Computed values

According to r2SCAN, from the optical spectrum, Nb$_2$PtAl (Fm-3m) has a plasma energy of the free electrons of 4.78 eV. According to r2SCAN, from the optical spectrum, NaLi$_5$Sn$_2$ (R3m) has a plasma energy of the free electrons of 4.36 eV. At the r2SCAN, from the optical spectrum level, CaMg$_4$Hg (Cmcm) shows a plasma energy of the free electrons of 5.04 eV. At the r2SCAN, from the optical spectrum level, Mg$_2$Cd (Pnma) shows a plasma energy of the free electrons of 5.58 eV. At the r2SCAN, from the optical spectrum level, HfZr$_2$N$_3$ (I4/mmm) (wavelength: 633, thickness: 10) shows a plasma energy of the free electrons of 7.34 eV. According to r2SCAN, from the optical spectrum, HfAlB$_4$ (P6/mmm) has a plasma energy of the free electrons of 5.68 eV. At the r2SCAN+rVV10, from the optical spectrum level, Sc$_2$AsCl$_2$ (P-3m1) shows a plasma energy of the free electrons of 3.28 eV. According to r2SCAN+rVV10, from the optical spectrum, Ba3In9BiTe2 (I4/mmm) has a plasma energy of the free electrons of 4.01 eV.